DFT results

Formula & Symmetry & System & Theory & Remark & Median of the energy distribution of optical transitions [eV] \\
\hline
ordered Mg0.25Cd0.75O & I4/mmm & - & DFT-r2SCAN & - & 6.663 \\
Rb2NaScCl6 & Fm-3m & - & DFT-r2SCAN & doubtful: two programs disagree under PBEsol & 10.18 \\
1T-SnSe2 & P-3m1 & - & HSE06+BSE & - & 4.091 \\
INaO3 & Pmn2_1 & - & DFT-PBEsol & - & 5.808 \\
IrNaO6Rb2 & Fm-3m & - & mBJ & - & 2.256 \\
CaHgF4 & P4/mmm & - & r²SCAN+D3(BJ) & - & 11.71 \\
SrHgF4 & P4/mmm & on the lattice of CaHgF4 & DFT-PBEsol & - & 11.77 \\
HgKRbTe & F-43m & - & HSE06+BSE & - & 2.593 \\